DFT results

With DFT (r2SCAN), we obtain for a Zn atom (bonded to 4 O; to 5 O without the defect; 2.21 Å from the defect) at an O vacancy (charge 0; the missing O was bonded to 1 Ga and 3 Zn; nearest metals Ga at 1.4 Å, Zn at 1.6 Å, Zn at 2.2 Å, Zn at 2.3 Å and Zn at 3.2 Å) in amorphous gallium-zinc oxide (1:2 Ga:Zn) (remark: not checked against measurements; a learned potential made the glass; with the core hole its sign may differ) an initial-state Zn 1s core-level binding energy shift relative to the Zn average in the defect-free film of 0.27 eV and a Zn 1s BE shift (initial state only, same atom, defective minus pristine) of 0.63 eV.
Calculations on a Zn atom (bonded to 4 O; to 5 O without the defect; 2.41 Å from the defect) at an O vacancy holding one H (charge +1; as H on metal; the missing O was bonded to 1 In and 2 Zn; nearest metals Zn at 1.9 Å, In at 1.9 Å, Zn at 2.4 Å, In at 3.4 Å and In at 3.5 Å) in amorphous indium-zinc oxide (2:1 In:Zn) with DFT (r2SCAN) (remark: not checked against measurements; a learned potential made the glass; without the cell's charged background, about 0.2 eV higher per unit of positive charge; with the core hole its sign may differ) yield an initial-state Zn 1s core-level binding energy shift relative to the Zn average in the defect-free film of -0.04 eV and a Zn 1s BE shift (initial state only, same atom, defective minus pristine) of 0.45 eV.
Calculations on a Zn atom (bonded to 5 O; 3.90 Å from the defect) at an O vacancy (charge 0; the missing O was bonded to 2 Ga and 1 Zn; nearest metals Ga at 1.5 Å, Ga at 1.5 Å, Zn at 2.1 Å, Zn at 3.0 Å and Zn at 3.4 Å) in amorphous gallium-zinc oxide (1:5 Ga:Zn) with DFT (r2SCAN) (remark: not checked against measurements; a learned potential made the glass; with the core hole its sign may differ) yield an initial-state Zn 1s core-level binding energy shift relative to the Zn average in the defect-free film of -0.22 eV and a Zn 1s BE shift (initial state only, same atom, defective minus pristine) of -0.09 eV.
Calculations on a Zn atom (bonded to 4 O; 3.30 Å from the defect) at an O vacancy with one H 3.9 Å away (charge -1; as H on metal; the missing O was bonded to 3 Ga; the metals nearest to the vacant site are Ga at 1.3 Å, Ga at 1.5 Å, Zn at 1.8 Å, Zn at 3.2 Å and Zn at 3.3 Å) in amorphous gallium-zinc oxide (1:1 Ga:Zn) with DFT (r2SCAN) (remark: not checked against measurements; a learned potential made the glass; metals trap two of the electrons; without the cell's charged background, about 0.2 eV higher per unit of positive charge; with the core hole its sign may differ) yield an initial-state Zn 1s core-level binding energy shift relative to the Zn average in the defect-free film of -0.64 eV and a Zn 1s BE shift (initial state only, same atom, defective minus pristine) of -0.48 eV.
Calculations on a Zn atom (bonded to 4 O; 3.83 Å from the defect) at interstitial H (charge -1; as H on metal; nearest metals Zn at 1.6 Å, Zn at 1.7 Å, Zn at 2.9 Å, Zn at 3.2 Å and Zn at 3.2 Å) in amorphous indium-zinc oxide (1:5 In:Zn) with DFT (r2SCAN) (remark: not checked against measurements; a learned potential made the glass; usually not the lowest form at this charge; includes a lasting rearrangement of the glass; without the cell's charged background, about 0.2 eV higher per unit of positive charge; with the core hole its sign may differ) yield an initial-state Zn 1s core-level binding energy shift relative to the Zn average in the defect-free film of -0.36 eV and a Zn 1s BE shift (initial state only, same atom, defective minus pristine) of -0.03 eV.
Calculations on a Zn atom (bonded to 5 O; to 4 O without the defect; 3.98 Å from the defect) at interstitial H (charge -1; as a hydroxyl; nearest metals Zn at 2.6 Å, Zn at 2.6 Å, Zn at 2.6 Å, Ga at 2.7 Å and Zn at 2.7 Å) in a-InGaZnO (In:Ga:Zn = 1:3:6) with DFT (r2SCAN) (remark: not checked against measurements; a learned potential made the glass; metals trap two of the electrons, and in HSE06 such forms are almost never as stable as charge +1; includes a lasting rearrangement of the glass; without the cell's charged background, about 0.2 eV higher per unit of positive charge; with the core hole its sign may differ) yield an initial-state Zn 1s core-level binding energy shift relative to the Zn average in the defect-free film of -0.19 eV and a Zn 1s BE shift (initial state only, same atom, defective minus pristine) of -0.51 eV.